Compound & Space group & Case & Theory & Remark & Result \\
\hline
MnIn & P6/mmm & +2% uniaxial strain along [11-20] & HSE12 & without LO-TO splitting & highest zone-center phonon frequency 235 cm-1 \\
ordered SrLuCuSe$_{0.5}$S$_{2.5}$ & Cm & - & PBEsol & - & longitudinal speed of sound in a polycrystal 4.287 km/s; transverse speed of sound in a polycrystal 2.425 km/s; elastic Debye temperature 292.8 K \\